Calculated properties

* trigonal TmDy2N3 [P-3m1]: r²SCAN shifted to the HSE06 gap real part of the refractive index at 589 nm with the electric field perpendicular to c 2.97, refractive index along the c axis at 589 nm 2.96
* tetragonal SrKSb [P4/nmm]: r²SCAN+rVV10 shifted to the HSE06 gap real part of the refractive index at 589 nm with the electric field perpendicular to c 3.07, refractive index along the c axis at 589 nm 3.08
* monoclinic BiCmO3 [C2/m]: r²SCAN shifted to the HSE06 gap index of refraction at 589 nm along a principal axis tilted 13° from a 2.34, principal refractive index at 589 nm (axis inclined 15° to c) 2.38, RI at 589 nm (along b) 2.41
* C30H18O6 [P-1]: r²SCAN+rVV10 shifted to the HSE06 gap n (λ = 589 nm, E at 52° to b) 1.73, index of refraction at 589 nm along a principal axis tilted 39° from a 2.06, principal refractive index at 589 nm (axis inclined 41° to c) 2.18